Calculated properties

PW6B95-D3(BJ)//ωB97X-D3(BJ) run on gas-phase ligand exchange ScCp3 + AlCl3 → ScCp2Cl + AlCpCl2 (remark: not checked against measurements) finished: reaction enthalpy ΔH_r (298 K) = -43.1 kJ/mol
r2SCAN-D4//ωB97X-D3(BJ) run on gas-phase reaction Ru(chd)(CO)2 + cyclo[NHSiH2NHSiH2] → RuH(cyclo[NSiH2NHSiH2])(chd)(CO)2, second reactant: a molecular model of a silazane ring of two Si; surface modeled: silicon nitride; chd: 1,3-cyclohexadiene (remark: not checked against measurements; the pair has a much lower bound form, so the molecule may stay on the site instead; a structure keeps a stray imaginary mode) finished: reaction enthalpy ΔH_r (298 K) = 14.1 kJ/mol
CCSD(T)//ωB97X-D3(BJ) run on gas-phase addition of H2S to MoOCl4 to form Mo(OH)(SH)Cl4 (remark: not checked against measurements) finished: reaction enthalpy ΔH_r (298 K) = 85.0 kJ/mol
PW6B95-D3(BJ)//ωB97X-D3(BJ) run on gas-phase reaction Mo(CO)5 + Si(OH)(OSiH3)3 → MoH(OSi(OSiH3)3)(CO)5, second reactant: a molecular model of a lone silanol; surface modeled: silica (remark: not checked against measurements; the path may end in a higher isomer of the product) finished: reaction enthalpy ΔH_r (298 K) = -11.0 kJ/mol
r2SCAN-D4//ωB97X-D3(BJ) run on gas-phase ligand exchange Ti(CH3)2Cp2 + SiH2Cl2 → Ti(CH3)Cp2Cl + SiH2ClCH3 (remark: not checked against measurements) finished: reaction enthalpy ΔH_r (298 K) = -103.8 kJ/mol
ωB97M-V//ωB97X-D3(BJ) run on gas-phase protolysis Rh(acac)(cod) + CH3CH(CH3)OH → Rh(CH3CH(CH3)O)(cod) + Hacac, Hacac: acetylacetone (enol), acac: acetylacetonate, cod: 1,5-cyclooctadiene (remark: this method missed its lab check on transition metals' reaction enthalpies) finished: reaction enthalpy ΔH_r (298 K) = 128.7 kJ/mol, Gibbs free energy of reaction at 100 °C and 1 bar = 124.4 kJ/mol, Gibbs free energy of reaction at 200 °C and 1 bar = 123.5 kJ/mol, Gibbs free energy of reaction at 300 °C and 1 bar = 122.6 kJ/mol, Gibbs free energy of reaction at 400 °C and 1 bar = 121.7 kJ/mol
PBE0-D3(BJ)//ωB97X-D3(BJ) run on homogeneous gas-phase protolytic reaction between WBr4Cl and HCl producing WBr3Cl2 and HBr (remark: the same calculation in ωB97M-V missed its lab check on transition metals' reaction enthalpies; strong spin-orbit coupling is left out) finished: reaction enthalpy ΔH_r (298 K) = 4.2 kJ/mol
r2SCAN-D4//ωB97X-D3(BJ) run on MoOCl4 + In(CH3)3 → MoO(CH3)Cl3 + In(CH3)2Cl (gas-phase ligand exchange) (remark: not checked against measurements) finished: reaction enthalpy ΔH_r (298 K) = -67.7 kJ/mol
PW6B95-D3(BJ)//ωB97X-D3(BJ) run on W(CH3)6 + BH3 → WH(CH3)5 + BH2CH3 (gas-phase ligand exchange) (remark: not checked against measurements) finished: reaction enthalpy ΔH_r (298 K) = -60.3 kJ/mol
PBE0-D3(BJ)//ωB97X-D3(BJ) run on the gas-phase abstraction W((CH3)3CN)2(N(CH3)2)2 + H → W((CH3)3CN)2(CH3NCH2)(N(CH3)2) + H2 (remark: the same calculation in ωB97M-V missed its lab check on transition metals' reaction enthalpies) finished: reaction enthalpy ΔH_r (298 K) = -54.5 kJ/mol
PW6B95-D3(BJ)//ωB97X-D3(BJ) run on the gas-phase protolysis MoHCl3 + H2 → MoH2Cl2 + HCl (remark: the same calculation in ωB97M-V missed its lab check on transition metals' reaction enthalpies) finished: reaction enthalpy ΔH_r (298 K) = 135.0 kJ/mol
PBE0-D3(BJ)//ωB97X-D3(BJ) run on gas-phase silylation Cu(dmap)2 + Si2H6 → Cu(SiH3)(dmap) + SiH3OCH(CH2N(CH3)2)(CH3), dmap: 1-dimethylamino-2-propoxide (remark: not checked against measurements) finished: reaction enthalpy ΔH_r (298 K) = 23.0 kJ/mol
r2SCAN-D4//ωB97X-D3(BJ) run on the gas-phase ligand exchange SiHCl(CH3)2 + SiH4 → SiH2ClCH3 + SiH3CH3 (remark: not checked against measurements) finished: reaction enthalpy ΔH_r (298 K) = 12.1 kJ/mol
ωB97M-V//ωB97X-D3(BJ) run on gas-phase addition WO2Cl2 + SiH3N(CH3)2 → WO(N(CH3)2)(SiH3O)Cl2 (remark: not checked against measurements) finished: reaction enthalpy ΔH_r (298 K) = -106.5 kJ/mol, Gibbs free energy of reaction at 100 °C and 1 bar = -44.1 kJ/mol, Gibbs free energy of reaction at 200 °C and 1 bar = -26.1 kJ/mol, Gibbs free energy of reaction at 300 °C and 1 bar = -8.1 kJ/mol, Gibbs free energy of reaction at 400 °C and 1 bar = 9.9 kJ/mol
PW6B95-D3(BJ)//ωB97X-D3(BJ) run on gas-phase ligand exchange Mo((CH3)3CN)2Cl2 + Si2H6 → MoH((CH3)3CN)2Cl + SiH3SiH2Cl (remark: not checked against measurements) finished: reaction enthalpy ΔH_r (298 K) = 42.1 kJ/mol
PW6B95-D3(BJ)//ωB97X-D3(BJ) run on MoI4 + SiH(CH3)3 → MoHI3 + SiI(CH3)3 (gas-phase ligand exchange) (remark: not checked against measurements) finished: reaction enthalpy ΔH_r (298 K) = 39.3 kJ/mol
ωB97M-V//ωB97X-D3(BJ) run on gas-phase abstraction MoO2(acac)2 + OH → MoO2(CH3C(O)CHC(CH2)O)(acac) + H2O, acac: acetylacetonate (remark: this method missed its lab check on transition metals' reaction enthalpies) finished: reaction enthalpy ΔH_r (298 K) = -101.0 kJ/mol, Gibbs free energy of reaction at 100 °C and 1 bar = -105.3 kJ/mol, Gibbs free energy of reaction at 200 °C and 1 bar = -106.4 kJ/mol, Gibbs free energy of reaction at 300 °C and 1 bar = -107.7 kJ/mol, Gibbs free energy of reaction at 400 °C and 1 bar = -108.9 kJ/mol
PW6B95-D3(BJ)//ωB97X-D3(BJ) run on gas-phase protolysis WH2Cp2 + H2O2 → WH(OOH)Cp2 + H2 (remark: the same calculation in ωB97M-V missed its lab check on transition metals' reaction enthalpies) finished: reaction enthalpy ΔH_r (298 K) = -20.8 kJ/mol
ωB97M-V//ωB97X-D3(BJ) run on gas-phase ligand exchange Ir(Me-amd)(CO)2 + AlH3 → IrH(CO)2 + AlH2(Me-amd), Me-amd: N,N'-dimethylacetamidinate (remark: not checked against measurements) finished: reaction enthalpy ΔH_r (298 K) = -22.3 kJ/mol, Gibbs free energy of reaction at 100 °C and 1 bar = -34.2 kJ/mol, Gibbs free energy of reaction at 200 °C and 1 bar = -38.4 kJ/mol, Gibbs free energy of reaction at 300 °C and 1 bar = -42.8 kJ/mol, Gibbs free energy of reaction at 400 °C and 1 bar = -47.4 kJ/mol
r2SCAN-D4//ωB97X-D3(BJ) run on Ti(CH3)I3 + Al(CH3)3 → Ti(CH3)2I2 + Al(CH3)2I (gas-phase ligand exchange) (remark: not checked against measurements) finished: reaction enthalpy ΔH_r (298 K) = 10.9 kJ/mol
ωB97M-V//ωB97X-D3(BJ) run on homogeneous gas-phase protolytic reaction between B(CH3)(OH)2 and H2O producing B(OH)3 and CH4 finished: reaction enthalpy ΔH_r (298 K) = -119.9 kJ/mol, Gibbs free energy of reaction at 100 °C and 1 bar = -108.9 kJ/mol, Gibbs free energy of reaction at 200 °C and 1 bar = -106.3 kJ/mol, Gibbs free energy of reaction at 300 °C and 1 bar = -103.5 kJ/mol, Gibbs free energy of reaction at 400 °C and 1 bar = -100.8 kJ/mol
r2SCAN-D4//ωB97X-D3(BJ) run on gas-phase abstraction Ti(N(CH3)2)2Cl2 + CH3 → Ti(CH3NCH2)(N(CH3)2)Cl2 + CH4 (remark: the same calculation in ωB97M-V missed its lab check on transition metals' reaction enthalpies) finished: reaction enthalpy ΔH_r (298 K) = -66.8 kJ/mol
CCSD(T)//ωB97X-D3(BJ) run on the gas-phase silylation MoOF4 + Si2Cl6 → MoO(SiCl3)F3 + SiCl3F (remark: not checked against measurements) finished: reaction enthalpy ΔH_r (298 K) = -55.1 kJ/mol
PBE0-D3(BJ)//ωB97X-D3(BJ) run on the gas-phase oxidative addition Rh(hfac)(CO)2 + HI → RhH(hfac)I(CO)2, hfac: hexafluoroacetylacetonate (remark: the same calculation in ωB97M-V missed its lab check on transition metals' reaction enthalpies) finished: reaction enthalpy ΔH_r (298 K) = -16.4 kJ/mol